DFT results

With r2SCAN-D4//ωB97X-D3(BJ), we obtain for the pre-reaction complex of the gas-phase ligand exchange MoF5 + BCl3 → MoClF4 + BCl2F (doublet) (remark: not checked against measurements) a ΔH(298 K) relative to separated reactants of -18.6 kJ mol⁻¹.

Calculations on the pre-reaction complex of the gas-phase oxygen-atom transfer Ru(CH2CHCHCH2)(CO)2 + N2O → RuO(CH2CHCHCH2)(CO)2 + N2 (singlet) with PBE0-D3(BJ)//ωB97X-D3(BJ) (remark: not checked against measurements) yield a ΔH(298 K) relative to separated reactants of -22.8 kJ mol⁻¹.

With PW6B95-D3(BJ)//ωB97X-D3(BJ), we obtain for the product complex of the gas-phase protolysis NbF5 + HBr → NbBrF4 + HF (singlet) (remark: not checked against measurements) a ΔH(298 K) relative to separated reactants of 0.9 kJ mol⁻¹.

Calculations on the product complex for the gas-phase abstraction reaction RuCl2(CO)3 + SiCl3 → RuCl(CO)3 + SiCl4 (doublet) with ωB97M-V//ωB97X-D3(BJ) (remark: not checked against measurements) yield a ΔH(298 K) relative to separated reactants of -206.5 kJ mol⁻¹.

Calculations on the reactant complex of the gas-phase reaction Mo(MeCp)(CO)(NO) + SiH(OSiH3)3 → MoH(Si(OSiH3)3)(MeCp)(CO)(NO) (singlet; second reactant: a molecular model of a hydride; surface modeled: silica) with ωB97M-V//ωB97X-D3(BJ) (remark: not checked against measurements) yield a ΔH(298 K) relative to separated reactants of -162.4 kJ mol⁻¹.

With PBE0-D3(BJ)//ωB97X-D3(BJ), we obtain for the reactant complex of the gas-phase protolysis Ru(Me-amd)2(CO)2 + N2H4 → Ru(Me-amd)(NH2NH)(CO)2 + HMe-amd (singlet; HMe-amd: N,N'-dimethylacetamidine, Me-amd: N,N'-dimethylacetamidinate) (remark: not checked against measurements) a ΔH(298 K) relative to separated reactants of -31.5 kJ mol⁻¹.

Calculations on the reactant complex of the gas-phase reaction CoCp(CO)2 + Si(OH)(OSiH3)3 → Co(OH)(CO)2 + Si(OSiH3)3(cyclo[CHCHCHCHCH]) (singlet; second reactant: a molecular model of a lone silanol; surface modeled: silica) with r2SCAN-D4//ωB97X-D3(BJ) (remark: not checked against measurements) yield a ΔH(298 K) relative to separated reactants of -34.1 kJ mol⁻¹.

Calculations on the pre-reaction complex of the gas-phase ligand exchange PtHCl(CO)2 + BH3 → PtH2(CO)2 + BH2Cl (singlet) with PW6B95-D3(BJ)//ωB97X-D3(BJ) (remark: not checked against measurements) yield a ΔH(298 K) relative to separated reactants of -50.5 kJ mol⁻¹.

With ωB97M-V//ωB97X-D3(BJ), we obtain for the reactant complex of the gas-phase protolysis Rh(C2H4)2Cp + HBr → Rh(C2H4)2Br + CpH (singlet) (remark: not checked against measurements) a ΔH(298 K) relative to separated reactants of -29.3 kJ mol⁻¹.

With r2SCAN-D4//ωB97X-D3(BJ), we obtain for the product complex of the gas-phase protolysis Ta((CH3)3CN)(N(CH3)2)3 + H2O2 → Ta((CH3)3CN)(N(CH3)2)2(OOH) + HN(CH3)2 (singlet) (remark: not checked against measurements) a ΔH(298 K) relative to separated reactants of -133.7 kJ mol⁻¹.

With ωB97M-V//ωB97X-D3(BJ), we obtain for an intermediate in the gas-phase ligand metathesis WOF4 + Al(CH3)2Cl → WOClF3 + Al(CH3)2F (singlet, with both the old and the new bonds) (remark: not checked against measurements) a ΔH(298 K) relative to separated reactants of -104.5 kJ mol⁻¹.

Calculations on the pre-reaction complex of the gas-phase ligand exchange MoI4 + SiH(CH3)3 → MoHI3 + SiI(CH3)3 (triplet) with ωB97M-V//ωB97X-D3(BJ) (remark: not checked against measurements) yield a ΔH(298 K) relative to separated reactants of -40.8 kJ mol⁻¹.

Calculations on the reactant complex of the gas-phase silylation Sc(N(CH3)2)3 + Si2H6 → Sc(N(CH3)2)2(SiH3) + SiH3N(CH3)2 (singlet) with PBE0-D3(BJ)//ωB97X-D3(BJ) (remark: not checked against measurements) yield a ΔH(298 K) relative to separated reactants of -39.5 kJ mol⁻¹.

Calculations on the product complex of the gas-phase ligand exchange Ti(CH3)I3 + Al(CH3)3 → Ti(CH3)2I2 + Al(CH3)2I (singlet) with PBE0-D3(BJ)//ωB97X-D3(BJ) (remark: not checked against measurements) yield a ΔH(298 K) relative to separated reactants of -54.4 kJ mol⁻¹.

Calculations on the reactant complex of the gas-phase abstraction Nb(CH3)3Cl2 + H → Nb(CH2)(CH3)2Cl2 + H2 (doublet) with ωB97M-V//ωB97X-D3(BJ) (remark: not checked against measurements) yield a ΔH(298 K) relative to separated reactants of 1.1 kJ mol⁻¹.

With r2SCAN-D4//ωB97X-D3(BJ), we obtain for an intermediate of the gas-phase oxidative addition NbCp(CO)3 + CH4 → NbH(CH3)Cp(CO)3 (singlet, with both the old and the new bonds, off the path) (remark: not checked against measurements) a ΔH(298 K) relative to separated reactants of -37.5 kJ mol⁻¹.